Within DFT (PBEsol), the (10-10) surface of InAlO3 [P63/mmc] (11.3 Å film) is found to have a surface energy of 1.1 J/m2.

Within DFT (PBEsol), the (100) facet of VMoCo₂Si₂ [Pmn2₁] (film thickness 5.3 Å) is found to have a surface energy of 3.3 J/m2.

Within DFT (PBEsol), the (112̄0) facet of Si₂CGe [P3m1] (film thickness 5.2 Å) is found to have a surface energy of 0.7 J/m2.

Within MACE-MPA-0 (machine-learned potential), the (110) facet of NaCl-type SnAs (film thickness 10.1 Å) is found to have a surface energy of 0.4 J/m2.

Within DFT (PBE), the (100) surface of La2BiO2 [I4/mmm] (8.2 Å film) is found to have a surface energy of 0.8 J/m2.

Within DFT (PBEsol), the (100) facet of PtPdGeSi [Pmn2₁] (film thickness 5.4 Å) is found to have a surface energy of 1.5 J/m2.

Within PET-MAD-S 1.6 (machine-learned potential), the (100) facet of VMoGe₄ [P2₁/m] (film thickness 18.9 Å) is found to have a surface energy of 1.8 J/m2.

Within DFT-LDA, the (010) surface of Ga3Al2P5 [Cm] (5.7 Å film) is found to have a surface energy of 1.1 J/m2.

The (11-20) surface of Sn4C3Ge [R3m] (9.4 Å film) was studied in r2SCAN meta-GGA (remark: doubtful: it includes the strain energy of another functional's geometry), where its surface energy equals 1.1 J/m2.

The (110) facet of zinc-blende BP [F4̄3m] (film thickness 9.6 Å) was studied in r2SCAN meta-GGA (remark: doubtful: it includes the strain energy of another functional's geometry), where its surface energy equals 2.1 J/m2.

The (010) facet of TiGeO₄ [Cmmm] (film thickness 13.0 Å) was studied in vdW-DF2 (remark: doubtful: it includes the strain energy of another functional's geometry), where its surface energy equals 0.8 J/m2.

Within DFT-LDA, the (001) facet of Ti₂VC₃ [Immm] (film thickness 13.5 Å) (remark: doubtful: it includes the strain energy of another functional's geometry) is found to have a surface energy of 4.1 J/m2.

Within PET-OMat-S+D3(BJ) (machine-learned potential), the (11-20) surface of ZnGeN2 [R3m] (8.0 Å film) is found to have a surface energy of 1.5 J/m2.

Within DFT (PBEsol), the (100) surface of HfO2 [Pca21] (10.4 Å film) is found to have a surface energy of 1.5 J/m2.

Within AM05, the (001) facet of rock-salt TiN (film thickness 10.5 Å) (remark: doubtful: it includes the strain energy of another functional's geometry) is found to have a surface energy of 1.5 J/m2.

The (101) surface of Ta2Si [I4/mcm] (3.9 Å film) was studied in SevenNet-0 (machine-learned potential), where its surface energy equals 2.3 J/m2.